## tetragonal Mo2LaSi2C (P4/mmm, tetragonal), nitrogen substitutional on carbon, dopant: N, 25%
PBEsol results
average DOS within approximately ±0.4 eV of the Fermi level: 0.525 states/eV per atom

## SnZrTeS3, 2D sheet
LDA results
average DOS within approximately ±0.4 eV of the Fermi level: 0.183 states/eV per atom

## orthorhombic CdAg2Cu3 (Cmmm, orthorhombic)
r²SCAN results
average DOS within approximately ±0.4 eV of the Fermi level: 0.274 states/eV per atom

## orthorhombic Co3RuSi8 (Fmmm, orthorhombic)
HISS results
average DOS within approximately ±0.4 eV of the Fermi level: 0.303 states/eV per atom

## hexagonal Ir3Zr5 (P63/mcm, hexagonal), titanium substitutional on zirconium (8-fold site), 1-in-20 replacement
BLYP results
average DOS within approximately ±0.4 eV of the Fermi level: 0.881 states/eV per atom

## NbSn3S7Se (P3m1), Bi substituting for Sn (site 3 of 3), 1 in 9
rVV10 results
average DOS within approximately ±0.4 eV of the Fermi level: 0.266 states/eV per atom

## trigonal TiZr2HfN4 (P3m1, trigonal), ruthenium substitutional on zirconium (site 2 of 2), 1-in-8 replacement
r²SCAN results
average DOS within approximately ±0.4 eV of the Fermi level: 0.294 states/eV per atom

## Hf2Zr3C2N3 (Cm)
HSE06 results
average DOS within approximately ±0.4 eV of the Fermi level: 0.194 states/eV per atom

## tetragonal Cu8Rh (I4/mmm, tetragonal), silver substitutional on copper (next to 10 Cu and 2 Rh), 1-in-24 replacement
HSE06 results
average DOS within approximately ±0.4 eV of the Fermi level: 0.283 states/eV per atom

## K2IrBr6 (C2/m), neutral K vacancy, 36-atom cell
PBEsol results
average DOS within approximately ±0.4 eV of the Fermi level: 0.743 states/eV per atom
spin polarisation near the Fermi level: -20.79 %
max. atomic spin moment ms: 0.529 μ_B

## tetragonal ordered Hf2Ge0.5Si0.5 (I422, tetragonal), neutral vacancy on the germanium sublattice, supercell of 24 atoms
SCAN+rVV10 results
average DOS within approximately ±0.4 eV of the Fermi level: 0.514 states/eV per atom

## hexagonal MoZrHfN3 (P-6m2, hexagonal), neutral vacancy on the molybdenum sublattice, supercell of 48 atoms
r²SCAN results
average DOS within approximately ±0.4 eV of the Fermi level: 0.474 states/eV per atom

## orthorhombic IrTiSi (Pnma, orthorhombic), chromium substitutional on titanium, 1-in-8 replacement
PBEsol results
average DOS within approximately ±0.4 eV of the Fermi level: 0.617 states/eV per atom
spin polarisation near the Fermi level: -4.56 %
total spin moment ms of the cell: 1.537 μ_B
max. atomic spin moment ms: 2.245 μ_B

## tetragonal Co2WTi3 (P4/mmm, tetragonal), neutral vacancy on the cobalt sublattice, supercell of 24 atoms
MS1 results
average DOS within approximately ±0.4 eV of the Fermi level: 0.888 states/eV per atom

## orthorhombic Ga6Mn (Cmcm, orthorhombic)
HSE06 results
average DOS within approximately ±0.4 eV of the Fermi level: 0.208 states/eV per atom

## YIn6 (P4/nbm)
PBEsol results
average DOS within approximately ±0.4 eV of the Fermi level: 0.276 states/eV per atom
G_Hill: 20.52 GPa
Young's modulus (Voigt–Reuss–Hill average): 54.69 GPa
elastic constant C11: 73.51 GPa
elastic constant C12: 44.69 GPa
elastic constant C13: 35.14 GPa

## MnFe4Co3 (R-3m), Cr substituting for Mn, 1 in 4
r²SCAN results
average DOS within approximately ±0.4 eV of the Fermi level: 0.448 states/eV per atom
spin polarisation near the Fermi level: -7.59 %
total spin moment ms of the cell: 73.3 μ_B
max. atomic spin moment ms: 3.303 μ_B

## rhombohedral PdCoGe4 (R-3m, rhombohedral), ruthenium substitutional on cobalt, 1-in-4 replacement
PBEsol results
average DOS within approximately ±0.4 eV of the Fermi level: 0.388 states/eV per atom

## hexagonal MoWTaP3 (P-6m2, hexagonal)
r²SCAN results
average DOS within approximately ±0.4 eV of the Fermi level: 0.411 states/eV per atom

## tetragonal Al5Ni4Nb (P4/mmm, tetragonal), neutral vacancy on the niobium sublattice, supercell of 40 atoms
BEEF-vdW results
average DOS within approximately ±0.4 eV of the Fermi level: 0.431 states/eV per atom

## orthorhombic Ti3NbO8 (Pmm2, orthorhombic)
HISS results
average DOS within approximately ±0.4 eV of the Fermi level: 0.232 states/eV per atom

## orthorhombic GaNiIr2Ti3Si2 (Amm2, orthorhombic)
r²SCAN results
average DOS within approximately ±0.4 eV of the Fermi level: 0.601 states/eV per atom
G_Hill: 87.87 GPa
Young's modulus (Voigt–Reuss–Hill average): 230.2 GPa
mixing energy relative to Ti3Ir2NiGa3 and Ti3Ir2NiSi3 in the P-62m structure: -11.93 meV/atom
ν (Hill average): 0.310
polycrystalline longitudinal sound velocity: 5.836 km/s

## rhombohedral BiSr3O6 (R-3, rhombohedral), tin substitutional on bismuth (site 2 of 2), 1-in-4 replacement
r²SCAN+D3(BJ) results
average DOS within approximately ±0.4 eV of the Fermi level: 0.992 states/eV per atom

## Ti3Ni2Au3 (P-62m), Ta substituting for Ti, 1 in 9
TASK results
remark: doubtful: the average over energy may be far from the value at the Fermi level itself, and can even change the other way
average DOS within approximately ±0.4 eV of the Fermi level: 0.714 states/eV per atom